First-principles data

| Formula | System | Functional | Remark | Result |
|---|---|---|---|---|
| aqueous cleavage of the Si-As bond of Si(OH)3-AsH2 (a cluster model of arsenic-doped silicon) by OH⁻ | 3 further explicit waters, etchant at 1 mol/L, associative path | ωB97M-V/SMD//B3LYP-D4 | this method missed its lab check | reactant complex (RC) electronic energy relative to infinitely separated reactants -87.6 kJ mol⁻¹; electronic energy of the first saddle point (Si–O bond making with H transfer) relative to the separated-reactant asymptote -38.1 kJ mol⁻¹; electronic energy of the first intermediate (adduct) relative to the separated reactants -80.1 kJ mol⁻¹; electronic energy of the second transition state (Si–As bond breaking) with respect to the isolated reactants -74.3 kJ mol⁻¹; ΔEel(separated reactants → IM2, bond broken and new group on the central atom) -115.7 kJ mol⁻¹; electronic energy change from the separated reactants to transition state 3 (hydrogen transfer) -89.5 kJ mol⁻¹ |
| aqueous-phase reaction Si(SiH₃)(SnH₃)(OH)-SiH₃ + H2O (Si–Si cleavage, SiGeSn cluster model) | 3 further explicit waters, in pure water, direct path with no adduct | ωB97M-V/SMD//B3LYP-D4 | this method missed its lab check | reactant complex (RC) electronic energy relative to infinitely separated reactants -35.3 kJ mol⁻¹; electronic energy of the first transition state relative to the separated reactants (Si-O forms, Si-Si breaks and H transfer) 68.2 kJ/mol; ΔE_elec of the intermediate (bond ruptured, new substituent on the central atom) relative to infinitely separated reactants 58.2 kJ mol⁻¹; TS2 electronic energy (2 × H transfer, vs. free reactants) 62.3 kJ mol⁻¹; electronic energy change from the isolated reactants to the product complex -115.6 kJ mol⁻¹ |
| the aqueous cleavage of the Si-O bond of SiF3-OSiH3 (a cluster model of SiO2) by HF with HCl | 3 further explicit waters, etchant at 1 mol/L, its parts already together, associative path | ωB97M-V/SMD//B3LYP-D4 | this method missed its lab check | reactant complex (RC) electronic energy relative to infinitely separated reactants -31.4 kJ mol⁻¹; electronic energy of the first saddle point (Si–F bond making with H transfer) relative to the separated-reactant asymptote -27.8 kJ mol⁻¹; electronic energy of the first intermediate (adduct) relative to the separated reactants -57.6 kJ mol⁻¹; ΔE_elec of the H-transfer transition state TS2 vs. separated reactants -29.4 kJ mol⁻¹; relative electronic energy of the second intermediate (adduct, separated reactants set to zero) -35.8 kJ mol⁻¹; ΔE‡_elec (separated reactants → TS3, Si–O bond formation) -35.3 kJ mol⁻¹ |
| the aqueous cleavage of the Si-N bond of Si(OH)3-NHSi(OH)3 (a cluster model of silicon nitride) by HF with H3O⁺ | 3 further explicit waters, etchant at 1 mol/L, its parts already together, associative path | ωB97M-V/SMD//B3LYP-D4 | this method missed its lab check | reactant complex (RC) electronic energy relative to infinitely separated reactants -58.4 kJ mol⁻¹; ΔEel(separated reactants → TS1, Si–F formation + 2 H transfers) -57.7 kJ mol⁻¹; electronic energy of INT (adduct) relative to infinitely separated reactants -119.3 kJ mol⁻¹; electronic energy of the second transition state (Si–N bond breaking) with respect to the isolated reactants -96.0 kJ mol⁻¹; electronic energy change from the isolated reactants to the product complex -155.3 kJ mol⁻¹ |
| the aqueous cleavage of the Si-Cl bond of SiH(SiH3)2-Cl (a cluster model of silicon after a halogen's etch) by HF2⁻ | 3 further explicit waters, etchant at 1 mol/L, associative path | ωB97M-V/SMD//B3LYP-D4 | this method missed its lab check | reactant complex (RC) electronic energy relative to infinitely separated reactants -41.0 kJ mol⁻¹; electronic energy of INT (adduct) relative to infinitely separated reactants -70.5 kJ mol⁻¹; electronic energy change from the isolated reactants to the product complex -88.6 kJ mol⁻¹ |
| Si-Si scission by OH⁻(aq) (Si model cluster: Si(SiH₃)₃-SiH₃) | 3 further explicit waters, etchant at 1 mol/L, direct path with no adduct | ωB97M-V/SMD//B3LYP-D4 | this method missed its lab check | reactant complex (RC) electronic energy relative to infinitely separated reactants -21.0 kJ mol⁻¹; electronic energy of the first transition state relative to the separated reactants (Si-O forms, Si-Si breaks and H transfer) -0.7 kJ/mol; ΔE_elec of the intermediate (bond ruptured, new substituent on the central atom) relative to infinitely separated reactants -29.2 kJ mol⁻¹; ΔE_elec of the H-transfer transition state TS2 vs. separated reactants 6.3 kJ mol⁻¹; electronic energy change from the isolated reactants to the product complex -100.5 kJ mol⁻¹ |
| the aqueous cleavage of the Si-N bond of Si(SiH3)2(NH2)-NHSiH3 (a cluster model of silicon-rich nitride) by acid hydrolysis with H3O⁺ | 3 further explicit waters, etchant at 1 mol/L, associative path | ωB97M-V/SMD//B3LYP-D4 | this method missed its lab check | reactant complex (RC) electronic energy relative to infinitely separated reactants -76.5 kJ mol⁻¹; electronic energy of the first saddle point (Si–O bond making with H transfer) relative to the separated-reactant asymptote -57.7 kJ mol⁻¹; electronic energy of the first intermediate (adduct) relative to the separated reactants -67.3 kJ mol⁻¹; TS2 electronic energy (2 × H transfer, vs. free reactants) -48.8 kJ mol⁻¹; relative electronic energy of the second intermediate (adduct, separated reactants set to zero) -110.5 kJ mol⁻¹; electronic energy change from the isolated reactants to the product complex -91.3 kJ mol⁻¹ |
| aqueous cleavage of the Si-O bond of Si(C3H7)(OH)2-OSiH3 (a cluster model of a low-k film or a silane's monolayer) by water (helped by H3PO4) | 3 further explicit waters, etchant at 1 mol/L, associative path | ωB97M-V/SMD//B3LYP-D4 | this method missed its lab check | reactant complex (RC) electronic energy relative to infinitely separated reactants -38.3 kJ mol⁻¹; ΔE‡_el (separated reactants → TS1, Si-O bond formation) 8.1 kJ mol⁻¹; electronic energy of INT (adduct) relative to infinitely separated reactants 1.5 kJ mol⁻¹; electronic energy of transition state 2, where the silicon–oxygen bond breaks and 2 hydrogen transfers occur, relative to infinitely separated reactants 28.1 kJ mol⁻¹; electronic energy change from the isolated reactants to the product complex -25.1 kJ mol⁻¹ |